Computed values

| Crystal | Method | Calculated energy gap [eV] | experiment |
|---|---|---|---|
| low quartz (SiO2) | PBEsol | 5.64 | band gap 9.0 eV (quartz, approximate) |